Calculated properties

w-Al<sub>0.67</sub>Sc<sub>0.33</sub>N(0001) capacitor (W(110) electrodes, shorted, V = 0), single-domain ordered alloy film of 8 cation planes, less abundant cation in zigzag chains, atomically sharp contacts to bcc tungsten strained to the film by TASK on r2SCAN+rVV10 geometries (remark: the same calculation in HSE06 missed its lab check) → E<sub>C</sub> − E<sub>F</sub> at the interface that the polarisation points away from 1.32 eV, electron barrier height for polarization directed toward the interface 1.87 eV, hole Schottky barrier height with polarization pointing away from the interface 2.67 eV, hole Schottky barrier height with polarization pointing toward the interface 2.12 eV
amorphous indium-zinc oxide (1:5 In:Zn), O atom (bonded to 4 Zn; 3.51 Å from the defect) at an O vacancy (charge 0; the missing O was bonded to 4 Zn; nearest metals Zn at 1.7 Å, Zn at 1.9 Å, Zn at 2.1 Å, Zn at 2.8 Å and Zn at 2.9 Å) by LAK on r2SCAN geometries (remark: such values missed their lab check; a learned potential made the glass; it may ionize in a larger cell; the sign means little, as η is near 1) → ¹⁷O NMR quadrupolar coupling parameter C_Q -2.09 MHz
acetylacetone (enol) adsorbed on fluorinated rutile SnO2(110), with 4.7 terminal F and 4.7 bridging F per nm², coverage 0.78 per nm², intact by r2SCAN+rVV10 → net Bader charge of the adsorbate 0.20 e, vacuum-level change caused by the adsorbate -1.82 eV
a-InGaZnO<sub>4</sub>, Ga atom (bonded to 5 O at 1.85 to 2.19 Å), defect-free, melt-quenched sample 1 by r2SCAN with semicore states (remark: such values missed their lab check; a learned potential made the glass) → ⁷¹Ga NMR quadrupolar coupling parameter C_Q -9.6 MHz
SiMe3(NHSiMe3) adsorbed on Si(100)-(2×1), with one Cl on each dimer atom, coverage 0.85 per nm², intact by r2SCAN+rVV10 (remark: not checked against measurements) → E<sub>ad</sub> (negative values indicate attraction to the surface) -0.49 eV
a 4-layer stack of H-MoTe2 in AbA BcB CaC AbA stacking, sites lettered from the bottom, anions in capitals, doped by two symmetric gates, carriers at 300 K, atoms held fixed, steps are vacuum above minus below, each extrapolated to the plane midway between the outermost atoms by rev-vdW-DF2 (remark: the same calculation in r2SCAN+rVV10 missed its lab check) → potential step at a hole density of 3×10¹³ cm⁻² -31.5 mV, potential step at a hole density of 1×10¹³ cm⁻² -90.9 mV, potential step at a hole density of 0.3×10¹³ cm⁻² -145.0 mV, ΔV (undoped) -175.9 mV, electrostatic potential step at n<sub>e</sub> = 0.3×10¹³ cm⁻² -156.6 mV, electrostatic potential step at n<sub>e</sub> = 1×10¹³ cm⁻² -117.9 mV
step in which adsorbed CH<sub>3</sub>C(CH<sub>2</sub>)CH<sub>3</sub> and adsorbed O react to give adsorbed CH<sub>3</sub>C(CH<sub>2</sub>)CH<sub>2</sub> and adsorbed OH on W(110) by harmonic transition-state theory on RPBE//rev-vdW-DF2 → lg(k<sub>f</sub>/s⁻¹) at 200 °C, site-normalised, unit coverages -1.7, lg(k<sub>f</sub>/s⁻¹) at 300 °C, site-normalised, unit coverages 0.8, lg(k<sub>f</sub>/s⁻¹) at 400 °C, site-normalised, unit coverages 2.5, log10 k<sub>b</sub> (s⁻¹ per site, unit coverages) at 300 °C 5.3
SiClN(C(CH<sub>3</sub>)(NCH(CH<sub>3</sub>)<sub>2</sub>))(CH(CH<sub>3</sub>)<sub>2</sub>)* on Co/Si-terminated CoSi(100) by rev-vdW-DF2 → longest carbon-nitrogen bond length in the adsorbate 1.49 Å, adsorbate N–Si bond length 1.82 Å, adsorbate Si–Cl bond length 2.24 Å